r2SCAN with semicore states predicts that an O atom (bonded to 3 In and 1 Zn at 2.10 to 2.21 Å) in a-InZnO (In:Zn = 2:1) (non-defective cell, melt-quench realization 2) (remark: such values missed their lab check; a learned potential made the glass) has a ¹⁷O quadrupolar coupling constant C_Q of -2.61 MHz.

r2SCAN with semicore states gives an O atom (bonded to 1 In and 3 Zn at 1.88 to 2.26 Å) in amorphous In-Ga-Zn oxide (In:Ga:Zn = 5:1:6) (defect-free, quenched sample 1) (remark: such values missed their lab check; a learned potential made the glass) a ¹⁷O quadrupolar coupling constant C_Q of -2.28 MHz.

LAK on r2SCAN geometries predicts that an O atom (bonded to 1 Ga and 2 Zn; 3.12 Å from the defect) at an O vacancy (charge 0; the missing O was bonded to 2 In, 1 Ga and 1 Zn; nearest metals In at 1.9 Å, In at 2.2 Å, Ga at 2.4 Å, Zn at 3.0 Å and Zn at 3.4 Å) in amorphous multicomponent oxide with In, Ga and Zn cations in a mole ratio of 2:1:3 (remark: such values missed their lab check; a learned potential made the glass; includes a lasting rearrangement of the glass) has a ¹⁷O quadrupolar coupling constant C_Q of 2.87 MHz.

r²SCAN gives an O atom (bonded to 3 Ga; 3.47 Å from the defect) at interstitial H (charge +1; as a hydroxyl; nearest metals Ga at 2.4 Å, Ga at 2.5 Å, Ga at 2.7 Å, Ga at 3.1 Å and Ga at 3.3 Å) in amorphous-phase Ga2O3 (remark: such values missed their lab check; a learned potential made the glass; includes a lasting rearrangement of the glass) a ¹⁷O quadrupolar coupling constant C_Q of 6.96 MHz and a quadrupolar asymmetry parameter ηQ of 0.25.

HSE06 on r2SCAN geometries predicts that an O atom (bonded to 2 In, 1 Ga and 1 Zn; 2.70 Å from the defect) at an O vacancy (charge +2; the missing O was bonded to 3 In and 1 Ga; nearest metals In at 2.2 Å, In at 2.3 Å, In at 2.4 Å, Ga at 2.4 Å and In at 3.1 Å) in amorphous In-Ga-Zn oxide (In:Ga:Zn = 4:1:1) (remark: such values missed their lab check; a learned potential made the glass) has a ¹⁷O quadrupolar coupling constant C_Q of -2.47 MHz.

HSE06 on r2SCAN geometries gives an O atom (bonded to 1 In, 1 Ga and 1 Zn; 2.71 Å from the defect) at an O vacancy holding one H (charge +1; as H on metal; the missing O was bonded to 1 Ga and 2 Zn; nearest metals Zn at 2.1 Å, Ga at 2.2 Å, Zn at 2.5 Å, Zn at 3.3 Å and Ga at 3.8 Å) in amorphous InGaZnO4 of low density (5.53 g/cm³) (remark: such values missed their lab check; a learned potential made the glass; includes a lasting rearrangement of the glass) a ¹⁷O quadrupolar coupling constant C_Q of 5.74 MHz.

HSE06 on r2SCAN geometries predicts that an O atom (bonded to 4 In at 2.09 to 2.36 Å) in amorphous In-Zn oxide (In:Zn = 5:1) (defect-free, quenched sample 1) (remark: such values missed their lab check; a learned potential made the glass) has a ¹⁷O quadrupolar coupling constant C_Q of 2.23 MHz.

r²SCAN gives an O atom (bonded to 4 In; 3.05 Å from the defect) at interstitial H (charge -1; as a hydroxyl; nearest metals In at 2.4 Å, In at 2.5 Å, In at 2.6 Å, In at 2.9 Å and In at 3.1 Å) in amorphous multicomponent oxide with In, Ga and Zn cations in a mole ratio of 10:1:1 (remark: such values missed their lab check; a learned potential made the glass; it may ionize in a larger cell; metals trap two of the electrons, and in HSE06 such forms are almost never as stable as charge +1; the sign means little, as η is near 1) a ¹⁷O quadrupolar coupling constant C_Q of 1.23 MHz and a quadrupolar asymmetry parameter ηQ of 0.90.

r²SCAN predicts that an O atom (bonded to 1 In, 2 Ga and 1 Zn; 2.65 Å from the defect) at an O vacancy holding two H (charge +2; as one H on metal and a hydroxyl; the missing O was bonded to 2 In, 1 Ga and 1 Zn; nearest metals Ga at 1.7 Å, In at 2.2 Å, Zn at 2.6 Å, In at 2.7 Å and Ga at 3.7 Å) in amorphous In-Ga-Zn oxide (In:Ga:Zn = 1:3:2) (remark: such values missed their lab check; a learned potential made the glass) has a ¹⁷O quadrupolar coupling constant C_Q of -1.51 MHz and a quadrupolar asymmetry parameter ηQ of 0.62.

LAK on r2SCAN geometries gives an O atom (bonded to 2 In and 1 Ga; 2.86 Å from the defect) at an O vacancy holding one H (charge +1; as H on metal; the missing O was bonded to 1 In and 2 Ga; nearest metals Ga at 1.7 Å, In at 2.2 Å, Ga at 2.8 Å, In at 3.4 Å and Ga at 3.6 Å) in a-InGaO (In:Ga = 1:1) (remark: such values missed their lab check; a learned potential made the glass; includes a lasting rearrangement of the glass) a ¹⁷O quadrupolar coupling constant C_Q of 5.06 MHz.

HSE06 on r2SCAN geometries predicts that an O atom (bonded to 2 In and 2 Zn; 3.61 Å from the defect) at an O vacancy (charge 0; the missing O was bonded to 3 In; nearest metals In at 1.8 Å, In at 1.9 Å, In at 2.5 Å, In at 3.2 Å and Zn at 3.5 Å) in amorphous multicomponent oxide with In, Ga and Zn cations in a mole ratio of 2:1:2 (remark: such values missed their lab check; a learned potential made the glass) has a ¹⁷O quadrupolar coupling constant C_Q of 2.96 MHz.

HSE06 on r2SCAN geometries predicts that an O atom (bonded to 1 In and 3 Zn at 1.89 to 2.15 Å) in a-InZnO (In:Zn = 1:3) (non-defective cell, melt-quench realization 4) (remark: such values missed their lab check; a learned potential made the glass) has a ¹⁷O quadrupolar coupling constant C_Q of -1.74 MHz.

r²SCAN gives an O atom (bonded to 3 In and 1 Ga at 1.86 to 2.41 Å) in amorphous In-Ga-Zn oxide (In:Ga:Zn = 3:2:1) (defect-free, quenched sample 2) (remark: such values missed their lab check; a learned potential made the glass) a ¹⁷O quadrupolar coupling constant C_Q of -2.99 MHz and a quadrupolar asymmetry parameter ηQ of 0.42.

r²SCAN predicts that an O atom (bonded to 3 In and 1 Ga; 2.87 Å from the defect) at interstitial H (charge -1; as H on metal; nearest metals In at 1.8 Å, In at 2.2 Å, Ga at 2.3 Å, In at 2.6 Å and Ga at 3.5 Å) in a-InGaO (In:Ga = 2:1) (remark: such values missed their lab check; a learned potential made the glass; usually not the lowest form at this charge) has a ¹⁷O quadrupolar coupling constant C_Q of 3.34 MHz and a quadrupolar asymmetry parameter ηQ of 0.10.

r²SCAN gives an O atom (bonded to 1 In and 3 Zn; 2.79 Å from the defect) at an O vacancy holding one H (charge +1; as H on metal; the missing O was bonded to 1 In and 3 Zn; nearest metals Zn at 1.9 Å, Zn at 2.0 Å, In at 2.4 Å, Zn at 2.8 Å and Zn at 3.1 Å) in a-InZnO (In:Zn = 1:5) (remark: such values missed their lab check; a learned potential made the glass) a ¹⁷O quadrupolar coupling constant C_Q of 3.12 MHz and a quadrupolar asymmetry parameter ηQ of 0.79.

LAK on r2SCAN geometries gives an O atom (bonded to 4 In; 3.10 Å from the defect) at an O vacancy holding one H (charge -1; as H on metal; the missing O was bonded to 3 In and 1 Zn; nearest metals In at 1.7 Å, In at 2.1 Å, In at 2.5 Å, In at 2.7 Å and Zn at 3.7 Å) in amorphous multicomponent oxide with In, Ga and Zn cations in a mole ratio of 3:1:2 (remark: such values missed their lab check; a learned potential made the glass; it may ionize in a larger cell; metals trap two of the electrons, and in HSE06 such forms are almost never as stable as charge +1) a ¹⁷O quadrupolar coupling constant C_Q of -1.43 MHz.

r²SCAN predicts that an O atom (bonded to 3 In and 1 Zn at 1.94 to 2.16 Å) in amorphous multicomponent oxide with In, Ga and Zn cations in a mole ratio of 1:1:4 (non-defective cell, melt-quench realization 2) (remark: such values missed their lab check; a learned potential made the glass) has a ¹⁷O quadrupolar coupling constant C_Q of 1.67 MHz and a quadrupolar asymmetry parameter ηQ of 0.21.

r²SCAN predicts that an O atom (bonded to 4 Zn; 2.93 Å from the defect) at interstitial H (charge -1; as a hydroxyl; nearest metals Zn at 2.4 Å, Ga at 2.4 Å, Zn at 2.4 Å, Zn at 2.7 Å and Zn at 2.7 Å) in amorphous Ga-Zn oxide (Ga:Zn = 1:2) (remark: such values missed their lab check; a learned potential made the glass; metals trap two of the electrons, and in HSE06 such forms are almost never as stable as charge +1; the sign means little, as η is near 1) has a ¹⁷O quadrupolar coupling constant C_Q of -1.63 MHz and a quadrupolar asymmetry parameter ηQ of 0.94.

LAK on r2SCAN geometries gives an O atom (bonded to 2 In and 1 Ga at 1.85 to 2.12 Å) in amorphous In-Ga-Zn oxide (In:Ga:Zn = 2:2:1) (defect-free, quenched sample 6) (remark: such values missed their lab check; a learned potential made the glass) a ¹⁷O quadrupolar coupling constant C_Q of 3.96 MHz.

r²SCAN predicts that an O atom (bonded to 4 In; 3.02 Å from the defect) at an O vacancy holding one H (charge +1; as H on metal; the missing O was bonded to 1 In, 1 Ga and 1 Zn; nearest metals Zn at 1.7 Å, In at 2.1 Å, Ga at 2.5 Å, Ga at 3.0 Å and Zn at 3.6 Å) in amorphous multicomponent oxide with In, Ga and Zn cations in a mole ratio of 2:1:1 (remark: such values missed their lab check; a learned potential made the glass; includes a lasting rearrangement of the glass) has a ¹⁷O quadrupolar coupling constant C_Q of -1.55 MHz and a quadrupolar asymmetry parameter ηQ of 0.84.

r2SCAN with semicore states predicts that an O atom (bonded to 2 In, 1 Ga and 1 Zn at 1.89 to 2.32 Å) in amorphous In-Ga-Zn oxide (In:Ga:Zn = 4:2:3) (defect-free, quenched sample 2) (remark: such values missed their lab check; a learned potential made the glass) has a ¹⁷O quadrupolar coupling constant C_Q of -3.43 MHz.

HSE06 on r2SCAN geometries gives an O atom (bonded to 1 Ga and 2 Zn at 1.80 to 1.91 Å) in amorphous multicomponent oxide with In, Ga and Zn cations in a mole ratio of 1:3:6 (non-defective cell, melt-quench realization 3) (remark: such values missed their lab check; a learned potential made the glass) a ¹⁷O quadrupolar coupling constant C_Q of 3.99 MHz.

r2SCAN with semicore states gives an O atom (bonded to 1 Ga and 2 Zn at 1.80 to 1.95 Å) in amorphous multicomponent oxide with In, Ga and Zn cations in a mole ratio of 1:1:2 (non-defective cell, melt-quench realization 4) (remark: such values missed their lab check; a learned potential made the glass) a ¹⁷O quadrupolar coupling constant C_Q of 5.00 MHz.

LAK on r2SCAN geometries gives an O atom (bonded to 3 Ga; 3.83 Å from the defect) at an O vacancy (charge +2; the missing O was bonded to 3 Ga; nearest metals Ga at 2.0 Å, Ga at 2.2 Å, Ga at 2.3 Å, Ga at 3.2 Å and Ga at 3.9 Å) in a-InGaO (In:Ga = 1:5) (remark: such values missed their lab check; a learned potential made the glass) a ¹⁷O quadrupolar coupling constant C_Q of 4.86 MHz.

r²SCAN gives an O atom (bonded to 3 Ga; 3.60 Å from the defect) at an O vacancy holding one H (charge +1; as H on metal; the missing O was bonded to 4 Ga; nearest metals Ga at 1.8 Å, Ga at 2.0 Å, Ga at 2.2 Å, Ga at 2.2 Å and Ga at 3.3 Å) in a-InGaO (In:Ga = 1:2) (remark: such values missed their lab check; a learned potential made the glass) a ¹⁷O quadrupolar coupling constant C_Q of 6.09 MHz and a quadrupolar asymmetry parameter ηQ of 0.28.

r²SCAN predicts that an O atom (bonded to 3 In and 1 Zn; 3.09 Å from the defect) at an O vacancy holding two H (charge +2; as one H on metal and a hydroxyl; the missing O was bonded to 2 In and 2 Zn; nearest metals In at 2.0 Å, Zn at 2.2 Å, In at 2.4 Å, Zn at 2.7 Å and Zn at 3.1 Å) in amorphous In-Ga-Zn oxide (In:Ga:Zn = 3:1:1) (remark: such values missed their lab check; a learned potential made the glass) has a ¹⁷O quadrupolar coupling constant C_Q of 3.24 MHz and a quadrupolar asymmetry parameter ηQ of 0.62.

LAK on r2SCAN geometries gives an O atom (bonded to 2 In and 2 Zn; 3.98 Å from the defect) at interstitial H (charge -1; as H on metal; nearest metals In at 1.9 Å, In at 1.9 Å, In at 3.1 Å, Zn at 3.1 Å and Zn at 3.2 Å) in a-InZnO (In:Zn = 1:2) (remark: such values missed their lab check; a learned potential made the glass; usually not the lowest form at this charge) a ¹⁷O quadrupolar coupling constant C_Q of 1.45 MHz.

HSE06 on r2SCAN geometries predicts that an O atom (bonded to 3 In at 2.07 to 2.11 Å) in amorphous In-Ga oxide (In:Ga = 3:1) (defect-free, quenched sample 4) (remark: such values missed their lab check; a learned potential made the glass) has a ¹⁷O quadrupolar coupling constant C_Q of 5.65 MHz.

r²SCAN predicts that an O atom (bonded to 4 In at 2.15 to 2.17 Å) in amorphous-phase In2O3 (non-defective cell, melt-quench realization 4) (remark: such values missed their lab check; a learned potential made the glass) has a ¹⁷O quadrupolar coupling constant C_Q of -1.98 MHz and a quadrupolar asymmetry parameter ηQ of 0.69.

HSE06 on r2SCAN geometries predicts that an O atom (bonded to 2 In and 2 Zn; 2.34 Å from the defect) at interstitial H (charge -1; as H on metal; nearest metals In at 1.8 Å, Zn at 1.9 Å, In at 2.3 Å, Ga at 2.5 Å and Zn at 3.4 Å) in amorphous multicomponent oxide with In, Ga and Zn cations in a mole ratio of 5:1:3 (remark: such values missed their lab check; a learned potential made the glass; usually not the lowest form at this charge) has a ¹⁷O quadrupolar coupling constant C_Q of 2.70 MHz.